Calculated properties

When substitutional Ru on the Si site 4.6 Å below the Si/Ti-terminated C54-TiSi2(131) surface (axes a < b < c) is calculated with rev-vdW-DF2, the Ru height above the topmost atoms of the clean surface is -4.77 Å, the deviation of the ruthenium atom from the regular lattice position is 0.23 Å, the nearest-neighbor Ru–Ti distance is 2.51 Å, the nearest-neighbor Ru–Si distance is 2.55 Å, the AIM atomic charge q_Ru is -0.89 e and the maximum host-atom displacement Δr_max is 0.16 Å.